DFT results

When Ru(cyclo[C(CH(CH3)2)CHCHC(CH2)CHCH]) adsorbed on Ru(0001) is calculated with RPBE//rev-vdW-DF2 (remark: the same calculation in rev-vdW-DF2 missed its lab check), the formation energy relative to Ru(s), CH4(g) and H2(g) is 11.45 eV.
When one Ar atom in a-Ta2O5 (guest in the most stable position of one cell, its centre 3.22 Å from the nearest atom of the empty glass, nearest guest–host pair Ar–O at 3.23 Å) is calculated with rev-vdW-DF2 on r²SCAN+rVV10 geometries (remark: not checked against measurements; a learned potential made the glass), the E_sol (vs. free gas, < 0 if bound) is -0.27 eV.